Q: What does LAK on r2SCAN geometries give for an O atom (bonded to 1 In and 2 Ga; to 2 In and 2 Ga without the defect; 3.05 Å from the defect) at an O vacancy holding one H (charge +1; as H on metal; the missing O was bonded to 2 In and 2 Zn; nearest metals In at 2.2 Å, Zn at 2.3 Å, Zn at 3.2 Å, In at 3.3 Å and Ga at 3.5 Å) in low-density a-InGaZnO4 (ρ = 5.24 g/cm³) (remark: such values missed their lab check; a learned potential made the glass; includes a lasting rearrangement of the glass)?
A: The quadrupole coupling C_Q of ¹⁷O is 4.09 MHz.